Calculated properties

[r2SCAN] Al2CuCo2 (I4/mmm): density of states within about 0.2 eV of the Fermi level = 0.703 states/eV per atom, spin polarisation near the Fermi level = -60.18 %, largest spin moment on one atom = 1.491 μB
[PET-OMat-S (machine-learned potential)] Sc2YLaO6 (P4/mmm): volume = 13.3 Å³/atom
[PET-OMAD-S (machine-learned potential)] GeBiInTe4 (I-4m2) (remark: without LO-TO splitting): top optical phonon = 125 cm-1
[CHGNet 0.3.0 (machine-learned potential)] InAg2SbO5 (P4mm): shear modulus (Hill average) = 18.47 GPa, Young's modulus (Hill average) = 51.71 GPa, elastic constant C11 = 162.6 GPa, elastic constant C12 = 86.10 GPa, elastic constant C13 = 53.15 GPa, elastic constant C33 = 100.6 GPa
[r2SCAN] AgK2F4 (C2/m): density of states within about 0.2 eV of the Fermi level = 0.598 states/eV per atom
[PBE+D3(BJ)] Ga3InTe4 (P3m1): energy of formation = -0.29 eV/atom
[PET-OMat-S (machine-learned potential)] Re3VP4 (Pmm2) (remark: without LO-TO splitting): top optical phonon = 471 cm-1
[PBEsol] Zn4PdPtLi2 (R-3m): bulk modulus = 127 GPa